First-principles data

* AlN2V3 (space group P63/mmc): PBEsol+DMFT largest long-lived d-shell local moment in the paramagnetic state 0.523 Bohr magnetons, max. instantaneous d moment 1.824 Bohr magnetons, mass enhancement factor 1.452
* Mg2Sc2O5 (space group P63/mmc), -4.5% uniaxial strain along [1-100]: r2SCAN cell volume per atom 12.1 A^3/atom
* Fe2MgNb (space group Fm-3m): PBEsol formation energy per atom 0.09 eV/atom
* I6SnSr2 (space group R-3m): r2SCAN+rVV10 computed energy gap 2.07 eV
* Hf3Mn4Al (space group R-3m): v2-sregTM N(E) within ~0.2 eV of E_F 0.776 states/eV per atom, spin polarisation near the Fermi level -86.60 %, largest local spin magnetic moment μ_spin 2.213 Bohr magnetons
* C2HfSiTa3 (space group Cmcm): HSE06 formation energy per atom -0.73 eV/atom
* IrLu3O (space group R-3c), in the Sc3IrO lattice: OFR2 N(E) within ~0.2 eV of E_F 0.727 states/eV per atom
* PtPd2Au (space group P4/mmm), +2% biaxial strain in the (001) plane: LDA (remark: doubtful) E(ε) − E(0) 5.469 meV atom⁻¹
* CdSSn (space group P3m1), +2.4% biaxial strain in (0001), no Poisson relaxation: r2SCAN mean nearest-neighbour (NN) spacing 2.834 Å, minimum distance from Sn to its nearest neighbors 2.852 Å, longest Sn bond length in the first coordination shell 3.142 Å
* FePt2Ni (space group P4/mmm): r2SCAN-L N(E) within ~0.2 eV of E_F 0.788 states/eV per atom, average electron speed at the Fermi level 3.483 10⁵ m/s, spin polarisation near the Fermi level -57.93 %, largest local spin magnetic moment μ_spin 3.235 Bohr magnetons
* Fe4As5O13 (space group P-1): HISS (remark: not the ground state) computed energy gap 2.87 eV
* Co3Mo4NiRh8 (space group Cm): BEEF-vdW magnetic moment 0.19 μ_B/atom
* Cu2GeHgS2Te2 (space group C2): PET-OMat-S (machine-learned potential) lowest optical phonon frequency at Γ (imaginary shown as negative) 37.55 1/cm
* AlB2Ga2N5 (space group R3m), pressure: 9 GPa: PBEsol CBM effective mass 0.42 m₀
* MnNi7 (space group Fm-3m): HSEsol N(E) within ~0.2 eV of E_F 0.404 states/eV per atom, spin polarisation near the Fermi level -41.85 %, largest local spin magnetic moment μ_spin 3.848 Bohr magnetons
* In3Ni2 (space group P-3m1), +0.75% uniaxial strain parallel to [11-20]: PBEsol N(E) within ~0.2 eV of E_F 0.337 states/eV per atom, E(ε) − E(0) 0.364 meV atom⁻¹, σ_uniaxial (tensile > 0) 0.899 GPa
* Sb2TaTi5 (space group P-4m2): HSE06 computed energy gap 0.00 eV
* CaP2SnSr (space group Cmc21): r2SCAN cell volume per atom 27.0 A^3/atom
* O6PbV2 (space group P-31m): r2SCAN harmonic mean of the directional hole effective masses 0.596 m₀
* PtNiGeSi (space group P4mm): TM formation energy per atom -0.43 eV/atom
* Co2FeZn3 (space group Cmmm): PET-OMat-S (machine-learned potential) cell volume per atom 12.4 A^3/atom
* AlCHf2 MAX phase: PBEsol bulk modulus B 144 GPa
* Ta2NbRe4 (space group C2/m): vdW-DF2 N(E) within ~0.2 eV of E_F 0.690 states/eV per atom
* CaPtSe3 (space group P63/mmc): LDA N(E) within ~0.2 eV of E_F 0.211 states/eV per atom